## initially clean m-HfO<sub>2</sub>(001) with 11.4 HCl/nm² adsorbed (rearranged structure), A = 1.05 nm² per surface cell
r2SCAN+rVV10 results
remark: a rebuilt layer, which a real surface needn't reach; from a provisional projection
ICOHP before modification, averaged over the intact back bonds between Hf and lifted surface O bound to 2 added H: -7.65 eV
mean post-modification ICOHP of the unbroken back bonds to hafnium for a lifted surface oxygen atom bonded to 2 of the added hydrogen atoms: -3.59 eV